Computed values

With ωB97X-D3(BJ), we obtain for gaseous RuO3 a dipole moment of 0.00 D.
With ωB97M-V without VV10//ωB97X-D3(BJ), we obtain for gaseous SiF(NMe2) (name: (dimethylamido)fluorosilicon) a dipole moment of 2.50 D.
Calculations on gaseous CH3CH(CH3)OSiH2SiH3 with ωB97X-D3(BJ) yield a dipole moment of 1.29 D.
Calculations on gaseous Hf(OMe)4(SMe2) with PBE0-D3(BJ) yield a dipole moment of 1.75 D, a HOMO energy of -6.85 eV, a calculated HOMO-LUMO gap of 6.60 eV, a zero-point energy of 635.8 kJ/mol, a standard entropy at 298 K of 665 J/(mol K) and a harmonic wavenumber of the strongest infrared band of 1220 cm-1.
Calculations on the P–Ag pair (neutral atoms, isolated) (positive sign corresponds to δ+ on Ag, lowest electronic state obtained) with scalar-relativistic r2SCAN yield a dipole moment (0.25 Å apart) of -1.14 D, a dipole moment (0.3 Å apart) of -0.93 D, a dipole moment (0.35 Å apart) of -1.21 D, a dipole moment (0.4 Å apart) of -1.19 D, a dipole moment (0.45 Å apart) of -0.76 D and a dipole moment (0.5 Å apart) of -0.10 D.
Calculations on gaseous CrO2(OtBu)2 with PBE0-D3(BJ) yield a dipole moment of 3.49 D, a HOMO energy of -8.16 eV, a calculated HOMO-LUMO gap of 5.21 eV, a zero-point energy of 682.1 kJ/mol, a standard entropy at 298 K of 528 J/(mol K) and a harmonic wavenumber of the strongest infrared band of 969 cm-1.
Calculations on an isolated pair of neutral Li and Nb atoms (lowest electronic state found, positive if the Nb end is positive) with scalar-relativistic r2SCAN yield a dipole moment (1.4 Å apart) of 0.97 D, a dipole moment (1.5 Å apart) of -2.63 D, a dipole moment (1.6 Å apart) of -2.13 D, a dipole moment (1.8 Å apart) of -1.64 D, a dipole moment (2 Å apart) of -1.63 D and a dipole moment (2.2 Å apart) of -1.92 D.
Calculations on gaseous CH2ClBr (name: bromochloromethane) with ωB97M-V without VV10//ωB97X-D3(BJ) yield a dipole moment of 1.52 D and a mean static electronic polarizability of 7.54 Å³.